When the gas-phase dissociative electron attachment e⁻ + IrCp(CO)(SMe2) → Ir(CO)(SMe2)⁻ + Cp is calculated with B2GP-PLYP-D3(BJ)//ωB97X-D3(BJ) (remark: not checked against measurements), the thermodynamic energy threshold E_thr at 0 K is 2.72 eV.

We ran r²SCAN on r²SCAN+rVV10 geometries on a C atom (in C12H29HfO4; bonded to H, O and 2 C; C-O 1.46 Å, C-C 1.51 to 1.52 Å) of reacted Hf(OiPr)4 (turned into C12H29HfO4 (with H from the slab, on O)) on α-cristobalite SiO2(101) surface with 4.9 single silanol groups per nm² (coverage 0.61 per nm²) (remark: other products may be lower) and found that its Q_Bader of C (ground state) is 0.48 e, its net Bader charge of the core-ionized carbon atom, core-hole charge included is -0.58 e and its number of electrons gained by the adsorbate on core-hole formation from Bader analysis, which overestimates the charge transfer is 0.07.